r²SCAN ΔSCF on HSE06 geometries predicts that an N atom (bonded to 2 Si at 1.62 to 1.63 Å with an angle of 130°; 0.0 Å from the defect's centre; 1.8 Å into the amorphous SiO2 from the interface) at an N dangling bond (backed by two Si) (charge -1; 1.8 Å into the amorphous SiO2 from the interface) in a stack of crystalline Si(001) with a nitrided SiO2 overlayer (remark: atoms' shifts narrowly missed their lab check; one small model of the interface) has a N 1s chemical shift relative to the same atom in the absence of the defect of -3.39 eV.
HSE06-D3(BJ)//r²SCAN+rVV10 predicts that the reaction SiH3(g) + H* → SiH4(g) (abstraction by a radical) at a surface Si atom on H-covered Si(110) (1.25 nm² cell) (remark: not checked against measurements; the surface has already gained unpaired spins) has an adsorption energy prior to reaction, negative for binding of -0.34 eV.
optB88-vdW//rev-vdW-DF2 predicts that ligand detachment from adsorbed Ir(cyclo[CCHCHCHCH])(cod) to form Ir(cod)* and cyclo[CCHCHCHCH]* on Ir(111) (cod: 1,5-cyclooctadiene) (remark: this method puts whole depositions too far uphill) has a reaction energy with each species adsorbed separately of 0.52 eV.
ωB97M-V//ωB97X-D3(BJ) predicts that the exchange reaction Si(CH3)4(g) + Si2H6(g) → SiH(CH3)3(g) + CH3SiH2SiH3(g) has a transmission coefficient κ (Eckart tunneling, highest TS, 100 °C) of 1.1, a transmission coefficient κ (Eckart tunneling, highest TS, 200 °C) of 1.1, a transmission coefficient κ (Eckart tunneling, highest TS, 300 °C) of 1.1 and a transmission coefficient κ (Eckart tunneling, highest TS, 400 °C) of 1.
scalar-relativistic ωB97M-V gives an isolated pair of neutral He and Lu atoms (lowest electronic state found, relative to the separate atoms) (remark: not checked against measurements) a two-body interaction energy at 0.35 Å separation of 649.4 eV, a two-body interaction energy at 0.4 Å separation of 458.5 eV, a two-body interaction energy at 0.45 Å separation of 330.9 eV, a two-body interaction energy at 0.5 Å separation of 242.7 eV, a two-body interaction energy at 0.6 Å separation of 136.9 eV and a two-body interaction energy at 0.7 Å separation of 82.30 eV.
r²SCAN+rVV10 predicts that the band of the N-C stretch of CH3 bonded to N (mixed with the N-C stretch of CH2 bonded to C and N; skeletal bend at Hf bonded to five N; the higher in wavenumber of 2 such; one mode per cell) at the reacting site after the step N-H* + Hf(NEtMe)4 → N-Hf(NEtMe)3* + HNEtMe on NH2-terminated α-cristobalite SiO2(101) (4.9 NH2/nm²) (in-plane cell area of 1.6 nm²) (remark: such values missed their lab check in r2SCAN+rVV10; one of several forms of this termination; the product may have lower forms) has a harmonic wavenumber of 1130 cm^-1.
RPBE//r²SCAN+rVV10 gives the reaction O-H* + Mo(NMe2)4 → O-Mo(NMe2)3* + HNMe2 (Mo(NMe2)4 = tetrakis(dimethylamido)molybdenum) on TiN(111) with θ(O) = 1 at the next N sites and θ(H) = 1/3 on top of the O (A = 0.93 nm² per cell) (remark: not checked against measurements) a reaction energy to the fully separated products, referenced to the separated reactants of 0.40 eV.
RPBE//rev-vdW-DF2 predicts that the reaction CHCHCHCH* → CHCHCCH* + H* on Si-terminated hexagonal MoSi2(10-11) (remark: not checked against measurements) has a reaction energy with each species adsorbed separately of -0.29 eV.
PBEsol on r²SCAN geometries gives the point defect Mo_Si in nickel monosilicide (Pnma) (Δμi ≤ 0 and vacancy E_f ≥ 0 as the only bounds on the rich limits, no limits from other compounds) (remark: not checked against measurements) a solution energy of Mo under Ni-rich conditions, relative to bulk Mo of 1.82 eV and a solution energy of Mo under Si-rich conditions, relative to bulk Mo of 3.00 eV.
RPBE predicts that the Al adatom on the CuAl(11-1) surface terminated by Al atoms (bulk space group C2/m) (most stable displacive 1×1 reconstruction found, indexed in the β = 125° cell) (remark: the same calculation in r2SCAN missed its lab check on pure metals' adatoms; another, rearranged cut of this plane is lower; this form of the face wouldn't be stable in equilibrium) has a diffusion barrier Em along [1-10] of 0.69 eV.
GGA-PBEsol gives tetragonal (P42/nmc) ZrO2 with Sn on 12.5% of the cation sites (stress-free, one quasi-random Zr28Sn4O64 cell) (remark: the same calculation in r2SCAN+rVV10 missed its lab check) an energy relative to the polar orthorhombic Pca2_1 phase of 20.9 meV per formula unit.
r²SCAN+rVV10 predicts that the reaction H2 → H* + H* (on the surface's metal atoms) on bare tetragonal W2N(001), of the β-Mo2N type (A = 1.46 nm² per cell) (remark: not checked against measurements; the slab has a lower form) has a ΔE_rxn (separated reactants → adsorbed products, surface annealed) of -1.41 eV.
LAK predicts that an N vacancy in a stack of amorphous SiO2 sandwiched between TaN(001) electrodes, with an excess of 4.0 O per nm² (interface 1, first electrode layer from the oxide, 5 tantalum neighbours, N = 8.0×10¹³ cm⁻²) (remark: one site in one model; only its sign was checked against measurements) has a change in the barrier to electrons at the gate electrode (positive when the effective work function goes up) of -0.02 eV.
PBE0-D3(BJ)/SMD//B3LYP-D4 gives HF2⁻ attack on a Si(OSiH3)3-OH cluster representing SiO2 with Si–O bond rupture in aqueous medium (3 extra explicit H2O, [etchant] = 1 M, associative pathway) (remark: this method missed its lab check) a ΔG of the product complex vs. separated reactants (25 °C) of 9.8 kJ mol⁻¹.
r²SCAN+rVV10 gives Ag single atom + V_S(top) + V_S(bottom), same column, in free-standing 1H-WS2 monolayer (remark: this method missed its lab check) a −ΔE_ads at the most stable site, relative to the free atom of 2.26 eV, an ETS (through-sheet penetration, free atom = 0) of 2.79 eV, an adsorption energy at the most stable site relative to bulk Ag, negative if more stable than the bulk of 0.91 eV, a transition-state energy for passing through the sheet, relative to bulk Ag of 5.95 eV, an energy at the most stable site relative to an adatom on the pristine sheet of -1.55 eV and an energy change from an adatom on the pristine sheet to the transition state for crossing the sheet of 3.50 eV.
LAK on r²SCAN geometries predicts that an O atom (bonded to 3 In and 1 Zn at 2.02 to 2.22 Å) in amorphous In-Ga-Zn-O (In:Ga:Zn = 5:1:3) (melt-quench model no. 2, without defects) (remark: such values missed their lab check; a learned potential made the glass) has an oxygen-17 quadrupolar coupling C_Q of 2.64 MHz.
HSE06 on r²SCAN geometries predicts that a Ga atom (bonded to 5 O at 1.83 to 2.14 Å) in amorphous In-Ga-Zn-O (In:Ga:Zn = 1:3:2) (melt-quench model no. 7, without defects) (remark: such values missed their lab check; a learned potential made the glass) has a ⁷¹Ga quadrupolar coupling constant C_Q of 22.3 MHz.
ωB97M-V/C-PCM//B3LYP-D4 gives the aqueous cleavage of the Si-Si bond of Si(OH)3-SiH3 (a cluster model of silicon) by OH⁻ (3 further explicit waters, etchant at 1 mol/L, associative path) (remark: this method missed its lab check) a free energy of activation ΔG_act (25 °C, max. rise from reactants or any prior minimum) of 47.2 kJ mol⁻¹ and a lg(k/s⁻¹) per bond from Eyring theory at 25 °C and c(etchant) = 1 mol/L of 4.5.
B2GP-PLYP-D3(BJ)//ωB97X-D3(BJ) predicts that gaseous InF3 (name: indium trifluoride) (remark: not checked against measurements) has a vertical ionization energy of 14.12 eV, an ionization energy (adiabatic) of 13.15 eV, an electron affinity (vertical) of 1.47 eV, an adiabatic electron affinity of 2.50 eV and an E(neutral) − E(anion) at the anion's equilibrium geometry of 3.59 eV.
optB88-vdW//rev-vdW-DF2 gives the reaction Mo(CH2CHCH2)Cp(CO)2* → Mo(CH2CHCH2)(CO)2* + (Cp)* on Mo(321) (remark: this method puts whole depositions too far uphill) a reaction energy with each species adsorbed separately of -1.57 eV.
HSE06 on r²SCAN geometries predicts that an O atom (bonded to 2 In and 2 Zn at 1.99 to 2.18 Å) in amorphous In-Ga-Zn oxide (In:Ga:Zn = 2:1:2) (defect-free, quenched sample 1) (remark: such values missed their lab check; a learned potential made the glass) has an oxygen-17 quadrupolar coupling C_Q of -2.44 MHz.
HSE06 on r²SCAN+rVV10 geometries predicts that a 180° ferroelectric domain wall lying in the (11-20) plane of wurtzite AlN (armchair IDB, +2% biaxial strain in the c-plane) (remark: not checked against measurements) has a domain wall energy density of 260.4 mJ/m² and an energy barrier for domain-wall motion by one step, per unit area of 244.3 mJ/m².
LC-ωPBE-D3(BJ)/SMD//B3LYP-D4 predicts that H3O⁺-assisted hydrolysis of Si(OH)3–OSi(OH)3 (a cluster mimicking SiO2) at the Si–O bond in water (2 extra explicit H2O, [etchant] = 1 M, associative pathway) (remark: this method missed its lab check; in ωB97M-V/SMD it lies below a neighboring minimum, so is no barrier from that side; probably too high, as the hydronium must stay beside the bond) has a first transition-state free energy with respect to infinitely separated reactants (silicon–oxygen bond formation and hydrogen transfer, 25 °C) of 78.4 kJ mol⁻¹.
r²SCAN predicts that Pca21-phase HfO2 doped with 6.25% Gd and 3.12% Ce (cation-site basis) and containing 1.56% compensating O vacancies (O-site basis) (stress-free, single Hf29Gd2CeO63 special quasirandom structure, collective polarization reversal through the nonpolar tetragonal intermediate) (remark: not checked against measurements) has a transition-state energy for polarization switching, relative to the initial polar state of 66.3 meV per formula unit, an energy of the switched state relative to the initial state, with the dopant sites unchanged of 31.2 meV per formula unit and a spontaneous polarisation along c, taken as half the switched charge of 45.4 μC/cm2.
r²SCAN+rVV10 gives the reaction aniline → NHPh* + H* (by N-H scission, on the surface's metal atoms) on (2×2)-O/Ru(0001) with 1/4 ML of O at hcp sites (A = 1.01 nm² per cell) a N–H separation at the saddle point for the bond that breaks of 1.54 angstrom and a lower bound on the magnitude of the imaginary vibrational frequency at the transition state of 1212 cm^-1.
ωB97X-D3(BJ) predicts that the gas-phase protolysis In(CH3)3 + N2H4 → In(NH2NH)(CH3)2 + CH4 has a r(In–C) of the reacting bond in the first reactant of 2.15 angstrom, an In-C Mayer BO (reacting bond, reactant 1) of 1.03, an In Hirshfeld charge (first reactant) of 0.60 e, a H–N interatomic distance for the bond undergoing reaction in the second reactant of 1.02 angstrom and a Mayer bond order of the reacting H-N bond in the second reactant of 0.99.
HSE06+rVV10 on r²SCAN+rVV10 geometries predicts that Ga adatom on a free-standing h-BN monolayer with a 21.8° 5-7 grain boundary with B-B bonds (at its adsorption site for approach from above, sheet supercell of 96 atoms) (remark: the cell has a second, opposite boundary) has a HOMO energy relative to the vacuum level on the atom's side of -3.96 eV and a lowest unoccupied eigenvalue aligned to the electrostatic vacuum potential on the atom's side of -2.54 eV.
RPBE on r²SCAN geometries predicts that an Cu atom inserted into amorphous Ru37Ta37N26 (relaxed from the largest voids, site-averaged) (remark: not checked against measurements; a learned potential made the glass) has an E_sol (ref. bulk Cu) of 1.18 eV.
HSE gives the V_O–V_O pair in monoclinic hafnium dioxide (charge +1, spin 1/2, on the O site with 4 Hf at a mean 2.20 Å and the O site with 3 Hf at a mean 2.08 Å, about C1 symmetry, nucleus: O with 3 Hf at 2.05 to 2.10 Å, 3.64 Å from the atom with the most spin) a ¹⁷O hyperfine coupling (Axx + Ayy + Azz)/3 of -7.37 MHz, an anisotropic part b of the ¹⁷O hyperfine interaction (A∥ = a_iso + 2b) of -2.49 MHz, a CQ(¹⁷O) of 0.77 MHz, an EFG asymmetry parameter η of 0.83, a spin density integrated over the atom's Voronoi cell of 0.035 electrons and a local s-channel spin population (PAW-sphere projection) of 0.001 electrons.
transition-state theory on r²SCAN+rVV10 gives tetrakis(dimethylamido)molybdenum adsorbed on a full inhibitor layer of acetylacetone (enol) (bound by Hacac + NH2* → C5H7O2* + NH3; 3.4 per nm²), less one molecule per cell, on amorphous Si3N4 with 4.3 NH2 and 4.3 NH per nm² (1.16 nm² cell, gas at 10 Pa) (remark: not checked against measurements; one patch of a glass that a learned potential made; the slab has a lower form; with estimated vibrations) a log10(θ) at adsorption-desorption equilibrium for the intact molecule, 250 °C, reactions ignored of -6.0.
G0W0 from r²SCAN + r²SCAN relaxation energies gives the point defect P_i in cubic scandium(III) oxide (Ia-3) (remark: a lower state may be missing; the guest may have taken a host atom's site; the host's gap may be too narrow; not converged with the cell's size; not checked against measurements) a transition level ε(-/3-) measured from the VBM of 4.99 eV.
r²SCAN with semicore states gives an O atom (bonded to 2 In and 2 Zn at 1.97 to 2.32 Å) in amorphous In-Ga-Zn-O (In:Ga:Zn = 2:1:1) (melt-quench model no. 3, without defects) (remark: such values missed their lab check; a learned potential made the glass) an oxygen-17 quadrupolar coupling C_Q of 1.25 MHz.